Mg2SnGeO6 [R3]; WC (remark: doubtful); hole effective mass (harmonic mean over directions) 1.898 m₀